Computed values

Within PBE+D3(BJ), a two-dimensional (2D) nanosheet of rhombohedral Sn3S2Se4 (space group R3) (1 monolayer) is found to have a mean NN distance of 2.653 Å, a thickness d from the bottommost to the topmost atom of 3.232 Å and a lattice parameter a of 6.530 Å.

monoclinic Al2In2N3As (010) (space group Cm) (3.5 Å thin film) was studied in DFT-LDA (remark: doubtful: it includes the strain energy of another functional's geometry), where its E_surf equals 0.7 J/m^2.